We ran EAM (force field) on monoclinic CuNi<sub>5</sub> (Cm, monoclinic) and found that its incompressibility is 152 GPa.
We ran DFT-r2SCAN on In-site Zn in rhombohedral In<sub>2</sub>N<sub>5</sub>Y<sub>3</sub> (R-3m, rhombohedral) (1 in 6) and found that its ΔE<sub>sub</sub> is 1.69 eV.
We ran DFT-PBEsol on monoclinic ordered Mg<sub>0.75</sub>Zn<sub>0.25</sub>Se (Cm, monoclinic) and found that its mean atomic volume is 25.2 Å³/atom.
We ran revPBE on a rhombohedral AgAu(10-10) slab (R-3m, rhombohedral) (5.1 Å film) and found that its mean density of states in a window of roughly ±0.2 eV centred on E<sub>F</sub> is 0.303 states/eV per atom.
When a monoclinic CdSeSn<sub>2</sub>Te<sub>2</sub>(0 1 0) slab (P2<sub>1</sub>/m, monoclinic) (6.6 Å film) is calculated with DFT-PBE, the ionization potential (IP) is 4.84 eV.
We ran DFT-PBEsol on the neutral O self-interstitial in orthorhombic HfO<sub>8</sub>Ti<sub>2</sub>Zr (Pmm2, orthorhombic) (48-atom cell) (remark: doubtful: the cells may differ in a second way, such as a distortion that only some of them made, so their differences needn't come from the stated change) and found that its max. displacement of host atoms is 0.724 Å.
We ran DFT-PBE on a neutral Li antisite on the Se site in tetragonal Li<sub>3</sub>PS<sub>2</sub>Se<sub>2</sub> (P-42<sub>1</sub>m, tetragonal) (32-atom cell, from the pure elements) and found that its formation enthalpy is 0.76 eV.
We ran r²SCAN+rVV10 on a neutral Re vacancy in ReAg2Cl6 (R-3) (36-atom cell, from the pure elements) (remark: not the ground state; doubtful: it includes the strain energy of another functional's geometry) and found that its formation enthalpy is 3.66 eV.
We ran CHGNet 0.3.0 (machine-learned potential) on trigonal Cs<sub>3</sub>O<sub>8</sub>ScV<sub>2</sub> (P-3m1, trigonal) and found that its mean atomic volume is 18.8 Å³/atom.
When a neutral Fe vacancy (next to 2 Fe and 10 Mn) in tetragonal Fe<sub>3</sub>Mn<sub>5</sub> (I4/mmm, tetragonal) (32-atom cell, Mn-rich) is calculated with DFT-PBEsol (remark: doubtful), the formation enthalpy is 2.62 eV.
We ran DFT-PBEsol on Fe-site Cu in a sheet of FeGa<sub>2</sub>S<sub>4</sub> (1 in 4) and found that its mean density of states in a window of roughly ±0.4 eV centred on E<sub>F</sub> is 0.502 states/eV per atom, its spin polarization ratio near the Fermi energy is -38.51 %, its net μ<sub>spin</sub> per cell is 10.34 μB and its maximum local spin moment is 2.933 μB.
When tetragonal ordered SnTe<sub>0.5</sub>Se<sub>0.5</sub> (P4/mmm, tetragonal) is calculated with DFT-PBEsol, the incompressibility is 53 GPa.